Computed values

HSE06 on r2SCAN geometries gives Si (Fd-3m) with V on 3.12% of the Si sites (1.5×10²¹ cm⁻³) (periodic array of neutral dopants, at the undoped r2SCAN lattice, no spin-orbit coupling) (remark: not checked against measurements; its carriers are neither clearly free nor bound; the valence band edge is ill-defined) a mean position of the second-lowest minority-spin-channel V-d state in the conduction band with respect to the valence-band top of 3.42 eV, a bottom of the second-lowest minority-spin V d level in the conduction band above the valence band edge of 3.36 eV, a top of the second-lowest minority-spin V d level in the conduction band above the valence band edge of 3.48 eV, an electron occupancy of the next-to-lowest minority-spin V d level lying in the conduction band of 0.0 % and a V weight of the second-lowest minority-spin V d state in the conduction band of 30 %.